First-principles data

When a regular Hf atom (as a self-trapping site) near the interface of HfO2/nitrided SiO2 on Si(001) (amorphous SiO2 at its second interface with HfO2 (interface 3), 0.5 Å into the SiO2, site with 2 bonds to N and 3 to O) is calculated with TASK (remark: one site in one model; shallow levels aren't counted), the charge state of lowest formation energy over the whole Si band gap is 0.00 e.